Computed values

crystal & symmetry & system & method & surface energy per unit area [J/m^2] \\
\hline
Au1 Ga1 Te2 (010) & Ibam & terminated by Te over AuGa & r²SCAN+rVV10 & 0.20 \\
Ag1 In1 O8 W2 (110) & P2/c & terminated by O over O, WO, In and O & DFT (r2SCAN) & 0.51 \\
La5 Sb3 (10-10) & P6_3/mcm & terminated by Sb over La & r²SCAN+rVV10 & 0.96 \\
Fe1 In3 O10 Ti2 (100) & P2_1 & terminated by O over O and 2 O & r²SCAN+U & 1.21 \\
K3Os(SO2)(CN)4·H2O (001) & P-1 & terminated by 2 K over 2 N & r²SCAN+rVV10 & 0.34 \\
Eu2PI & R-3m & (0001) surface, ending in half a plane of I over Eu & r²SCAN+rVV10 & 0.56 \\
UH8C14O6 (100) & C2/m & terminated by O over 4 H & r²SCAN+rVV10 & 0.11 \\
GaBr2 & Pnna & (101) surface, ending in Ga over Br & r²SCAN+rVV10 & 0.14 \\
NaN3 & R-3m & (01-12) surface, ending in N over NaN & DFT (r2SCAN) & 0.17 \\
tapiolite FeTa2O6 (100) & - & terminated by 2 O over O & r²SCAN+U & 1.18 \\
Al1 Ga7 O12 (001) & P-1 & terminated by O over 2 Ga, O and O & DFT (r2SCAN) & 1.66 \\
Ga1 Na3 S3 (001) & P2_1/c & terminated by S over Na & DFT (r2SCAN) & 0.34 \\
Ba1 O2 Zn1 (010) & Cmcm & terminated by O over Ba & DFT (r2SCAN) & 0.91 \\
Bi10 Te3 (10-11) & R-3m & terminated by Te over Bi and Bi & r²SCAN+rVV10 & 0.53 \\
B4 Fe3 (112) & Immm & terminated by B over FeB & DFT (r2SCAN) & 1.90 \\
NaGaH4 & Cmcm & (010) surface, ending in 2 H over NaGa & DFT (r2SCAN) & 0.13 \\